Calculated properties

## Ta6WMo5 (space group C2/m), vanadium-on-Mo substitution (site 3 of 3), substitution level 1/10
HSE06 results
N(E) within ~0.4 eV of EF: 0.696 states/eV per atom

## WAl3 (space group Pmm2), neutral Al-site vacancy (V(Al)) (site 3 of 3), supercell of 32 atoms
optB86b-vdW results
N(E) within ~0.4 eV of EF: 0.368 states/eV per atom

## ZrCd (space group P4/nmm)
LDA results
N(E) within ~0.4 eV of EF: 0.734 states/eV per atom

## La3Au3AlGa5 (space group Cm)
EV93 results
N(E) within ~0.4 eV of EF: 0.479 states/eV per atom

## Cr3B2 (space group P4/mbm), neutral B vacancy, 30-atom cell
PBEsol results
N(E) within ~0.4 eV of EF: 0.787 states/eV per atom

## Rh2PtCuAl8 (space group C222), Pd-on-Cu substitution (Pd(Cu)), substitution level 1/4
HSE06 results
N(E) within ~0.4 eV of EF: 0.326 states/eV per atom

## HfPd (space group Cmcm), Zn-on-Pd substitution (Zn(Pd)), substitution level 1/12
PBEsol results
N(E) within ~0.4 eV of EF: 0.786 states/eV per atom

## Au3In2Sb (space group Cmcm)
HISS results
N(E) within ~0.4 eV of EF: 0.294 states/eV per atom

## Mg3FeAl9Si5 (space group P31m), As-on-Si substitution (As(Si)) (site 2 of 2), substitution level 1/15
r2SCAN results
N(E) within ~0.4 eV of EF: 0.219 states/eV per atom

## TaMo3C4 (space group Pm-3m)
r2SCAN results
N(E) within ~0.4 eV of EF: 0.536 states/eV per atom

## CaLa2In (space group P4/mmm), neutral La-on-In antisite defect (La(In)), supercell of 32 atoms
HSE06 results
N(E) within ~0.4 eV of EF: 0.857 states/eV per atom

## Ti2MnIr2CoAl2 (space group P-4m2), neutral Co-on-Mn antisite, 32-atom cell
SOGGA results
remark: doubtful
N(E) within ~0.4 eV of EF: 0.439 states/eV per atom
near-EF spin polarization: 37.70 %
total spin moment per cell: 2.036 Bohr magnetons
maximum local spin moment: 0.778 Bohr magnetons

## ZrPd2Sb (space group P6_3/mmc)
r²SCAN-L results
N(E) within ~0.4 eV of EF: 0.545 states/eV per atom

## HfPd4Al3 (space group R-3m)
r2SCAN results
N(E) within ~0.4 eV of EF: 0.427 states/eV per atom

## CuNiO2 (space group P6_3/mmc), Co-on-Ni substitution (Co(Ni)), substitution level 1/8
mBEEF results
N(E) within ~0.4 eV of EF: 0.383 states/eV per atom
near-EF spin polarization: 95.53 %
total spin moment per cell: 7 Bohr magnetons
maximum local spin moment: 1.158 Bohr magnetons

## Zr4AuSnC2 (space group P-6m2)
r²SCAN+SOC results
N(E) within ~0.4 eV of EF: 0.487 states/eV per atom

## Fe3Co3Ni4 (space group P3m1)
HSEsol results
N(E) within ~0.4 eV of EF: 0.459 states/eV per atom
near-EF spin polarization: -56.19 %
maximum local spin moment: 3.055 Bohr magnetons

## MgLa14Bi (space group P4/mmm), neutral La-site vacancy (V(La)) (site 1 of 5), supercell of 32 atoms
r2SCAN results
N(E) within ~0.4 eV of EF: 1.414 states/eV per atom

## Hf3FeRh2 (space group P4/mmm), Ag-on-Rh substitution (Ag(Rh)), substitution level 1/8
r2SCAN results
N(E) within ~0.4 eV of EF: 0.665 states/eV per atom
near-EF spin polarization: 10.37 %
maximum local spin moment: 1.714 Bohr magnetons

## L12 Pt3In (space group Pm-3m), Sn-on-Pt substitution (Sn(Pt)), substitution level 1/24
r²SCAN+rVV10+SOC results
N(E) within ~0.4 eV of EF: 0.472 states/eV per atom

## IrPd2AgO6 (space group R3)
PBEsol results
N(E) within ~0.4 eV of EF: 0.631 states/eV per atom
G_Hill: 20.31 GPa
VRH-averaged elastic modulus E: 58.51 GPa
elastic tensor component C11: 244.3 GPa
elastic tensor component C12: 163.1 GPa
elastic tensor component C13: 136.7 GPa

## FeSn2 (space group I4/mcm)
optB86b-vdW results
remark: not the ground state
N(E) within ~0.4 eV of EF: 0.642 states/eV per atom
near-EF spin polarization: -31.21 %
maximum local spin moment: 1.625 Bohr magnetons
measured: ordered moment = 1.6 μB (tetragonal, for Fe, neutron diffraction)

## Hf4InC2As (space group P-6m2), neutral In self-interstitial (In(i)), supercell of 32 atoms
SCAN+rVV10 results
N(E) within ~0.4 eV of EF: 0.241 states/eV per atom

## Ba4Mg3 (space group I4/mmm), La-on-Ba substitution (La(Ba)) (4-fold site), substitution level 1/20
SG4 results
N(E) within ~0.4 eV of EF: 1.089 states/eV per atom

## CoNi2Ga6 (space group P-3m1), neutral Co-on-Ni antisite, 36-atom cell
PBEsol results
N(E) within ~0.4 eV of EF: 0.518 states/eV per atom

## Ga3Al5N7As (space group Cm), Mg-on-Ga substitution (Mg(Ga)) (site 1 of 3), substitution level 1/6
PBEsol results
N(E) within ~0.4 eV of EF: 0.026 states/eV per atom

## MnGa (space group R-3m), Fe substituting for Mn (site 1 of 3), 1 in 13
PBEsol results
N(E) within ~0.4 eV of EF: 0.843 states/eV per atom
near-EF spin polarization: 17.01 %
total spin moment per cell: 23.06 Bohr magnetons
maximum local spin moment: 2.179 Bohr magnetons

## Y4As3Te (space group P6_3/mmc), Se-on-Te substitution (Se(Te)), substitution level 1/6
r²SCAN+SOC results
N(E) within ~0.4 eV of EF: 0.247 states/eV per atom

## Nb2CSSe (space group P3m1), Si-on-C substitution (Si(C)), substitution level 1/7
TM results
N(E) within ~0.4 eV of EF: 0.296 states/eV per atom

## Ba2IrGaN (space group P4/mmm), O substituting for N, 12.5% O
PBEsol results
N(E) within ~0.4 eV of EF: 0.579 states/eV per atom

## CuTe2Se2 (space group P-1)
PBEsol results
N(E) within ~0.4 eV of EF: 0.412 states/eV per atom

## Ge8SiC (space group Imm2), neutral C-site vacancy (V(C)), supercell of 50 atoms
GFN1-xTB (tight binding) results
N(E) within ~0.4 eV of EF: 0.176 states/eV per atom